DFT results

B5P2AsSb2 (space group R3m) by PBEsol → low-frequency dielectric constant 10.9
Cs₂OsO₄ (space group No. 121) by PBEsol → low-frequency dielectric constant 5.3
Al2AsSb (space group Pmc21) by PBEsol (remark: doubtful) → low-frequency dielectric constant 12.7
Ca₃Bi₃As₂PSeS₂ (space group No. 1) by PBEsol (remark: doubtful) → low-frequency dielectric constant 32.0
strontium magnesium pyrophosphate (SrMgP₂O₇) (space group No. 5) by PBEsol → low-frequency dielectric constant 9.4
Te₄AsP₃S₂ (space group No. 8) by r²SCAN+D3(BJ) (remark: doubtful) → low-frequency dielectric constant 34.5
BiAl2BO6 (space group C2) by PBEsol → low-frequency dielectric constant 16.4
ordered Cs₀.₅K₀.₅NaTe (space group No. 164) by PBEsol → low-frequency dielectric constant 9.3
ordered Li₄Zn₀.₅Cd₀.₅N₂ (space group No. 10) by PBEsol (remark: doubtful) → low-frequency dielectric constant 10.6
PbSbO2I (space group Cmcm) by PBEsol → low-frequency dielectric constant 26.7
Na₄In₃RhSe₈ (space group No. 166) by PBEsol (remark: doubtful) → low-frequency dielectric constant 19.3
ordered ZnTe₀.₆Se₀.₄ (space group No. 5) by PBEsol (remark: doubtful) → low-frequency dielectric constant 11.3
Sn₆SiO₈ (space group No. 216) by PBEsol → low-frequency dielectric constant 14.1
HfSn₂SiO₈ (space group No. 71) by PBEsol → low-frequency dielectric constant 25.1
SrMg₂F₆ (space group No. 162) by PBEsol → low-frequency dielectric constant 6.2
Cs₂PtCl₂Br₂ (space group No. 25) by PBEsol → low-frequency dielectric constant 5.3
MgZnGaPN₄ (space group No. 7) by PBEsol → low-frequency dielectric constant 9.7
Li2TeF6 (space group P-31m) by PBEsol → low-frequency dielectric constant 16.7
BeHgZn₂S₄ (space group No. 160) by PBEsol (remark: doubtful) → low-frequency dielectric constant 11.4
Au₂AsPO₈ (space group No. 81) by PBEsol → low-frequency dielectric constant 7.2
ordered Y₂Si₀.₇₅Ge₁.₂₅O₇ (space group No. 1) by PBEsol → low-frequency dielectric constant 11.2
Li₃PS₃O (space group No. 8) by PBEsol → low-frequency dielectric constant 8.1
MgCu₂SiS₂Se₂ (space group No. 42) by PBEsol (remark: doubtful) → low-frequency dielectric constant 9.9
K₂MgGeS₄ (space group No. 121) by PBEsol → low-frequency dielectric constant 8.0